First-principles data

Formula & Space group & Case & Theory & Total spin moment m$_{s}$ of the cell [μB] & Maximum local spin moment [μB] \\
\hline
PbSi$_{3}$O$_{8}$ & C2 & neutral fluorine interstitial defect (F$_{i}$), cell size N$_{atoms}$ = 24 & DFT-PBE & 1 & 0.489 \\